Q: What does DFT-HSE06 give for a (110) surface slab of Ca4 Mg1 Sr1 (around 8 Å in thickness, indices relative to the ordered structure's axes)?
A: The work function is 2.8 eV.

Q: What does optB86b-vdW give for As at the Te position (site 4 of 4) in Pb4 S1 Sn1 Te4 (Cm, No. 8) (1 out of 12)?
A: The calculated maximum gap around the Fermi energy is 0.444 eV and the calculated E_LUMO − E_HOMO is 0.000 eV.

Task: estimate the DFT-r2SCAN result for the Bi1 P1 Ti2(11-20) surface (P63/mmc, No. 194) (5.4 Å slab).
Answer: mean nearest-neighbour (NN) spacing 2.466 Å, slab thickness between the outermost nuclei 4.417 Å and shortest interatomic distance 2.324 Å

Task: estimate the AK13 result for neutral interstitial F in Hg1 Mg2 S4 Zn1 (P3m1, No. 156) (32-site supercell) (remark: doubtful: the moment doesn't fit the electron count, so bands are partly filled on this k-mesh).
Answer: M_tot per cell 0.558 Bohr magnetons and largest atomic spin magnetic moment 0.084 Bohr magnetons

Task: estimate the PET-OMat-S (machine-learned potential) result for Ba4 Ca1 Te5 (R-3m, No. 166).
Answer: mean atomic volume 42 A^3/atom

Q: What does rev-vdW-DF2 give for Al1 Mo1 Ti1 W1 (F-43m, No. 216) (remark: doubtful: it includes the strain energy of another functional's geometry)?
A: The ΔEf is -0.1 eV per atom.

Q: What does r2SCAN+rVV10 give for a neutral vacant Pd site in Al1 Pd1 Sr2 (R3m, No. 160) (28-atom supercell, referenced to the pure elements) (remark: doubtful: it includes the strain energy of another functional's geometry)?
A: The E_f is 2.2 eV.

Task: estimate the DFT-PBEsol result for Be1 Cu3 Se2 Te2 (C2, No. 5).
Answer: electronic density of states near the Fermi level (within about 0.4 eV) 0.568 states/eV per atom and energy of mixing ΔE_mix (reference states: Be2SeTe and Cu2SeTe, both in space group I-42d) 15.61 meV/atom

Q: What does r2SCAN+D3(BJ) give for Cl at the O position in Br2 Co1 O2 Sr2 (I4/mmm, No. 139) (1 out of 10)?
A: The substitutional energy is 2.4 eV.

Task: estimate the DFT-HSE06 result for Se at the As position (site 1 of 2) in As3 Ga4 Sb1 (C2221, No. 20) (1 out of 12).
Answer: calculated maximum gap around the Fermi energy 0.655 eV and calculated E_LUMO − E_HOMO 0.000 eV
Experimentally, GaAs0.75Sb0.25 (alloy, F-43m) has a band gap of 1.08 eV (film, 300 K, photoemission).

Task: estimate the DFT-HSE06 result for Hg at the Au position in Ag1 Au1 Rh1 Y1 (Pmmm, No. 47) (1 out of 8).
Answer: substitutional energy 1.0 eV

Task: estimate the vdW-DF3-opt2 result for MgYZn (P-62m) (remark: doubtful: it includes the strain energy of another functional's geometry).
Answer: ΔEf -0.3 eV per atom

Q: What does DFT-PBEsol give for the Ag1 In4(110) surface (I4/m, No. 87) (4.9 Å slab)?
A: The mean nearest-neighbour (NN) spacing is 2.906 Å, the slab thickness between the outermost nuclei is 3.321 Å and the shortest interatomic distance is 2.853 Å.

Q: What does EAM (force field) give for Ni5 Pt1 W2 (C2, No. 5) (intermediate pair configuration)?
A: The pair binding energy (negative = bound) is -2.972 eV.

Q: What does DFT-r2SCAN give for Ce1 Co1 Sb2 (P4/nmm, No. 129) (remark: doubtful)?
A: The ΔEf is -0.7 eV per atom.

Task: estimate the DFT-HSE06 result for Mg1 Ni6 P4 (P-6m2, No. 187).
Answer: calculated band-gap energy 0.0 eV

Task: estimate the DFT-r2SCAN result for neutral antisite Ni on the Ga sublattice in Ga1 Ni1 Zn1 (P42/mmc, No. 131) (24-site supercell).
Answer: electronic density of states near the Fermi level (within about 0.4 eV) 0.419 states/eV per atom

Task: estimate the DFT (LDA) result for Cd at the Ga position in Ga1 Rh4 Sc3 (R-3m, No. 166) (1 out of 4) (remark: doubtful: it includes the strain energy of another functional's geometry).
Answer: substitutional energy 1.0 eV

Task: estimate the DFT-PBEsol result for neutral antisite Ti on the Zr sublattice in Ni4 Sb4 Ti1 Zr2 (I-42m, No. 121) (33-atom supercell, referenced to the pure elements).
Answer: E_f 0.4 eV

Q: What does DFT-r2SCAN give for Mg1 Pt5 Sn1 (P4/mmm, No. 123)?
A: The a-axis length is 3.923 Å and the c-axis lattice parameter is 7.745 Å.

Task: estimate the DFT-PBEsol result for Zn at the Al position in Al4 Cu1 Ru3 (P4/mmm, No. 123) (Zn doping level: 6.25%).
Answer: electronic density of states near the Fermi level (within about 0.4 eV) 0.452 states/eV per atom

Q: What does DFT-r2SCAN give for a neutral F interstitial in SnSi11 (C222) (24-atom cell, Sn-rich)?
A: The E_f is -1.6 eV.

Task: estimate the MVS result for a neutral vacant Pt site in Al1 Cu1 Pt2 (Pmmm, No. 47) (32-site supercell).
Answer: electronic density of states near the Fermi level (within about 0.4 eV) 0.243 states/eV per atom

Q: What does BEEF-vdW give for the Cd5 S2 Se3(100) surface (Imm2, No. 44) (8.5 Å slab) (remark: doubtful: it includes the strain energy of another functional's geometry)?
A: The γ_surf is 0.3 J/m².

Q: What does DFT-PBEsol give for the C4 Mo2 Si1 Zr1(11-20) surface (P3m1, No. 156) (3.4 Å slab)?
A: The work function is 3.8 eV.

Task: estimate the DFT-PBEsol result for a neutral Tl vacancy (site 3 of 3) in Tl3TiOF5 (P1) (30-atom cell).
Answer: M_tot per cell 1 Bohr magnetons and largest atomic spin magnetic moment 0.211 Bohr magnetons

Task: estimate the DFT-PBEsol result for a neutral vacant Mo site (site 5 of 5) in Mo5 Ta1 W1 (I4mm, No. 107) (35-atom supercell, referenced to the pure elements).
Answer: E_f 3.7 eV

Q: What does mBJ give for a neutral Li interstitial in Na2Li2ZrO4 (C2/m) (27-atom cell)?
A: The M_tot per cell is 1 Bohr magnetons and the largest atomic spin magnetic moment is 0.057 Bohr magnetons.

Q: What does DFT (LDA) give for Co1 Ni2 Sn4 (R-3m, No. 166) (remark: doubtful: it includes the strain energy of another functional's geometry)?
A: The ΔEf is 0.0 eV per atom.

Q: What does DFT-r2SCAN give for the (100) surface of Y5Bi4Se (I4/m) (4.8 Å film)?
A: The calculated band-gap energy is 0.0 eV.

Task: estimate the DFT-HSE06 result for a two-dimensional structure of Mo3 Se4 Te4 W1 (remark: doubtful).
Answer: electron affinity χ 4.1 eV

Q: What does DFT-PBEsol give for Au5 Fe1 Pd6 (Cmmm, No. 65)?
A: The ΔEf is -0.1 eV per atom.